| formula | symmetry | system | method | remark | orbital MR (B ⊥ I, Bλ = 100 T nm, three-axis average) [%] | orbital MR (B ⊥ I, Bλ = 1000 T nm, three-axis average) [%] | longitudinal orbital magnetoresistance Δρ/ρ at Bℓ = 100 T nm, averaged over three axes [%] | longitudinal orbital magnetoresistance Δρ/ρ at Bℓ = 1000 T nm, averaged over three axes [%] |
|---|---|---|---|---|---|---|---|---|
| cubic Laves phase HfMo$_2$ | - | cell and coordinates from the r²SCAN meta-GGA | LAK + Boltzmann transport with a constant mean free path | not checked against measurements | 0.51 | 24 | 0.099 | 3.4 |
| Sc$_2$Ru$_{12}$P$_7$ | P-6, hexagonal | cell and coordinates from the r²SCAN meta-GGA | LAK + Boltzmann transport with a constant mean free path | not checked against measurements | 2.0 | 54 | 1.1 | 25 |
| LuAuIn | P-62m, hexagonal | cell and coordinates from the r²SCAN meta-GGA | r2SCAN + Boltzmann transport with a constant mean free path | not checked against measurements | 1.4 | 33 | 0.70 | 13 |
| Li$_3$Pb | Fm-3m, cubic | cell and coordinates from the r²SCAN meta-GGA | r2SCAN + Boltzmann transport with a constant mean free path | not checked against measurements | 0.62 | 23 | 0.54 | 18 |
| TiP-type HfP | P6$_3$/mmc, hexagonal | cell and coordinates from the r²SCAN meta-GGA | LAK + Boltzmann transport with a constant mean free path | not checked against measurements | 4.3 | 110 | 2.4 | 37 |
| Ni3ZnB2 | C2/m | r2SCAN structure, axes b < c < a | HSE06 + Boltzmann transport with a constant mean free path | not checked against measurements | 1.1 | 35 | 0.69 | 20 |
| LaPdCd$_2$ | Cmcm, orthorhombic | r2SCAN-optimized geometry with lattice parameters a < c < b | LAK + Boltzmann transport with a constant mean free path | not checked against measurements | 2.6 | 68 | 1.2 | 23 |
| Rh$_5$Ge$_3$ | Pbam, orthorhombic | DFT-r2SCAN optimised structure, c$_0$ < a$_0$ < b$_0$ | LAK + Boltzmann transport with a constant mean free path | not checked against measurements | 2.7 | 58 | 1.1 | 22 |